DFT results

Compound	Case	Functional	Minimum In-In interatomic distance in the cluster [angstrom]	Nearest-neighbour distance to surface Ir [angstrom]	Σq_Bader over the cluster atoms [e]	Total Hirshfeld spin moment of the cluster [Bohr magnetons]	E_adh (vs. isolated cluster at its as-adsorbed geometry, positive if bound) [eV]
In ad-cluster of 6 atoms on Ir(111)	lowest in energy among the flat-lying isomers	r2SCAN+rVV10	2.99	2.68	2.45	0.0	14.09